Calculated properties

a-GeO2, one Ar atom, static geometry at the minimum-energy site of one simulation cell, centre 2.97 Å from the closest atom of the guest-free glass, closest contact Ar···O = 3.08 Å / r2SCAN+rVV10 (remark: a learned potential made the glass) / Bader effective charge of argon 0.00 e / max. glass-atom displacement 0.11 angstrom / distortion energy of the glass matrix 0.01 eV
AlTi2C (space group P63/mmc), bound Ar–vacancy pair, with the vacancy on the Al site,, Ar coordinated by 6 Ti and 6 Al / r2SCAN / q_Bader(Ar) -0.27 e / QTAIM atomic basin volume of Ar 19.3 Å3
RhSi (space group Pnma), Ar hopping between interstitial positions, stable site: Ar on an Si site with the Si kicked out, topmost saddle for [010] hopping, Ar surrounded by 2 Rh and 3 Si, host Si pushed off-site / r2SCAN / q_Bader(Ar) -0.15 e / QTAIM atomic basin volume of Ar 14.6 Å3